Simulation summary

compound & symmetry & functional & result \\
\hline
orthorhombic Sc₃Sb₂P & Fddd, No. 70 & r²SCAN & electrons per atom (filled shells, P 3p) 4.2; band centre from the Fermi level (filled shells, P 3p) -2.96 eV \\
orthorhombic Y₂Zn₃Ga & Pmm2, No. 25 & r²SCAN & electrons per atom (filled shells, Y 4d) 2.5; band centre from the Fermi level (filled shells, Y 4d) -1.99 eV; electrons per atom (filled shells, Zn 3d) 9.9; band centre from the Fermi level (filled shells, Zn 3d) -7.32 eV; electrons per atom (filled shells, Ga 4s) 1.3; band centre from the Fermi level (filled shells, Ga 4s) -6.58 eV \\
monoclinic Ca₄IrZn & C2/c, No. 15 & r²SCAN & electrons per atom (filled shells, Ir 5d) 8.8; band centre from the Fermi level (filled shells, Ir 5d) -2.09 eV; electrons per atom (filled shells, Zn 3d) 10; band centre from the Fermi level (filled shells, Zn 3d) -7.26 eV \\
monoclinic Li₃Mg₂RuO₆ & C2/m, No. 12 & r²SCAN & electrons per atom (filled shells, Ru 4d) 5.6; band centre from the valence band top (filled shells, Ru 4d) -4.21 eV; electrons per atom (filled shells, O 2p) 5.2; band centre from the valence band top (filled shells, O 2p) -2.67 eV \\
triclinic LaMgN₃ & P1̄, No. 2 & r²SCAN & electrons per atom (filled shells, La 5d) 1.6; band centre from the Fermi level (filled shells, La 5d) -3.41 eV; electrons per atom (filled shells, La 4f) 0.3; band centre from the Fermi level (filled shells, La 4f) -2.18 eV; electrons per atom (filled shells, N 2p) 3.8; band centre from the Fermi level (filled shells, N 2p) -4.48 eV \\
SrCa2Ga & Pnma & r²SCAN & electrons per atom (filled shells, Ga 4s) 1.7; band centre from the Fermi level (filled shells, Ga 4s) -5.73 eV; electrons per atom (filled shells, Ga 4p) 3.7; band centre from the Fermi level (filled shells, Ga 4p) -1.09 eV \\
trigonal RbGaSiO₄ & P31c, No. 159 & r²SCAN & electrons per atom (filled shells, Rb 4p) 5.9; band centre from the valence band top (filled shells, Rb 4p) -8.39 eV; electrons per atom (filled shells, Ga 4s) 0.4; band centre from the valence band top (filled shells, Ga 4s) -6.47 eV; electrons per atom (filled shells, Ga 4p) 0.8; band centre from the valence band top (filled shells, Ga 4p) -3.76 eV \\
tetragonal Pd₅ZnAs & P4/mmm, No. 123 & r²SCAN & electrons per atom (filled shells, As 4p) 3.4; band centre from the Fermi level (filled shells, As 4p) -4.73 eV \\
trigonal Zn₂Ga₃ & P3̄m1, No. 164 & r²SCAN & electrons per atom (filled shells, Zn 3d) 9.9; band centre from the Fermi level (filled shells, Zn 3d) -7.83 eV; electrons per atom (filled shells, Ga 4s) 1.4; band centre from the Fermi level (filled shells, Ga 4s) -5.85 eV; electrons per atom (filled shells, Ga 4p) 2.3; band centre from the Fermi level (filled shells, Ga 4p) -3.76 eV \\
CdPd2(PO4)2 & Fddd & r²SCAN & electrons per atom (filled shells, O 2p) 5.0; band centre from the valence band top (filled shells, O 2p) -4.79 eV \\
hexagonal Y₃Cu₄Ge₂ & P6̄2m, No. 189 & r²SCAN & electrons per atom (filled shells, Ge 4p) 3.3; band centre from the Fermi level (filled shells, Ge 4p) -2.24 eV \\
rhombohedral Ni₂PdSi₄ & R3̄m, No. 166 & r²SCAN & electrons per atom (filled shells, Ni 3d) 8.9; band centre from the Fermi level (filled shells, Ni 3d) -3.26 eV; electrons per atom (filled shells, Pd 4d) 9.2; band centre from the Fermi level (filled shells, Pd 4d) -3.65 eV; electrons per atom (filled shells, Si 3p) 2.8; band centre from the Fermi level (filled shells, Si 3p) -4.44 eV \\
Ba3PdGa2 & C2/c & r²SCAN & electrons per atom (filled shells, Ga 4p) 2.9; band centre from the Fermi level (filled shells, Ga 4p) -1.54 eV \\
monoclinic Gd₅Pd₂O₁₂ & C2/m, No. 12 & r²SCAN & electrons per atom (filled shells, O 2p) 4.8; band centre from the Fermi level (filled shells, O 2p) -2.15 eV \\
monoclinic Li₂U₄W₄O₂₅ & C2/c, No. 15 & r²SCAN & electrons per atom (filled shells, O 2p) 4.6; band centre from the valence band top (filled shells, O 2p) -2.31 eV \\
L21 LaAg₂In & - & r²SCAN & electrons per atom (filled shells, La 5d) 2.5; band centre from the Fermi level (filled shells, La 5d) -2.11 eV; electrons per atom (filled shells, La 4f) 0.1; band centre from the Fermi level (filled shells, La 4f) -2.32 eV; electrons per atom (filled shells, Ag 4d) 9.7; band centre from the Fermi level (filled shells, Ag 4d) -4.90 eV \\
orthorhombic thallium dihydrogen phosphite & Pna2₁, No. 33 & r²SCAN & electrons per atom (filled shells, Tl 6s) 1.9; band centre from the valence band top (filled shells, Tl 6s) -2.40 eV; electrons per atom (filled shells, Tl 6p) 0.5; band centre from the valence band top (filled shells, Tl 6p) -2.83 eV; electrons per atom (filled shells, H 1s) 0.7; band centre from the valence band top (filled shells, H 1s) -5.32 eV \\
monoclinic CrTaSe₅ & P2₁/m, No. 11 & r2SCAN+rVV10 & electrons per atom (filled shells, Cr 3d) 4.8; band centre from the Fermi level (filled shells, Cr 3d) -2.14 eV; electrons per atom (filled shells, Ta 5d) 3.8; electrons per atom (filled shells, Se 4p) 4.3; band centre from the Fermi level (filled shells, Se 4p) -3.52 eV \\
hexagonal MnAu₁₂Zn₃ & P6̄m2, No. 187 & r²SCAN & electrons per atom (filled shells, Mn 3d) 5.4; band centre from the Fermi level (filled shells, Mn 3d) -3.85 eV; electrons per atom (filled shells, Au 5d) 9.8; band centre from the Fermi level (filled shells, Au 5d) -4.77 eV; electrons per atom (filled shells, Zn 3d) 10; band centre from the Fermi level (filled shells, Zn 3d) -7.81 eV \\
Fe4ZnC & C2/c & r²SCAN & electrons per atom (filled shells, Fe 3d) 6.7; band centre from the Fermi level (filled shells, Fe 3d) -2.87 eV; electrons per atom (filled shells, Zn 3d) 10; band centre from the Fermi level (filled shells, Zn 3d) -7.62 eV; electrons per atom (filled shells, C 2p) 3.5; band centre from the Fermi level (filled shells, C 2p) -5.74 eV \\
monoclinic Y₆ScZn₂ & C2/m, No. 12 & r²SCAN & electrons per atom (filled shells, Y 4d) 2.2; band centre from the Fermi level (filled shells, Y 4d) -1.01 eV; electrons per atom (filled shells, Sc 3d) 1.8; band centre from the Fermi level (filled shells, Sc 3d) -1.00 eV; electrons per atom (filled shells, Zn 3d) 9.9; band centre from the Fermi level (filled shells, Zn 3d) -7.09 eV \\
tetragonal Zr₂VAlN & P4/mmm, No. 123 & r²SCAN & electrons per atom (filled shells, N 2p) 4.1; band centre from the Fermi level (filled shells, N 2p) -5.61 eV \\
monoclinic Sn₃(BF₄)F₅ & P2₁/c, No. 14 & r2SCAN+rVV10 & electrons per atom (filled shells, Sn 5s) 1.8; band centre from the valence band top (filled shells, Sn 5s) -2.86 eV; electrons per atom (filled shells, Sn 5p) 0.8; band centre from the valence band top (filled shells, Sn 5p) -3.41 eV; electrons per atom (filled shells, B 2p) 0.8; band centre from the valence band top (filled shells, B 2p) -6.74 eV \\
cubic Tb₃Se₄ & I4̄3d, No. 220 & r²SCAN & electrons per atom (filled shells, Tb 5d) 2.0; electrons per atom (filled shells, Se 4p) 4.6; band centre from the Fermi level (filled shells, Se 4p) -4.87 eV \\